First-principles data

| Compound | Symmetry | System | Method | Average nearest-neighbor outward relaxation at the defect site [Å] | Maximum change in position of a host atom [Å] |
|---|---|---|---|---|---|
| Ge3BrI5 | P3m1 | neutral bromine vacancy (VBr), 36-atom cell | rVV10 | -0.157 | 0.233 |
| InGaAl2Sb4 | I-42m | neutral antisite gallium on the aluminum sublattice (GaAl), 32-atom cell | r2SCAN | -0.009 | 0.010 |